DFT results

Q: What does rev-vdW-DF2 give for Ge₂SbGaTe₅ [P3m1, No. 156]?
A: The lattice parameter a is 4.195 Å, the unit-cell parameter c is 16.77 Å, the mass density is 6.333 g/cc, the mean nearest-neighbour (NN) spacing is 2.928 Å, the minimum distance from Sb to its nearest neighbors is 3.002 Å and the largest Sb–ligand distance in the first coordination shell is 3.186 Å.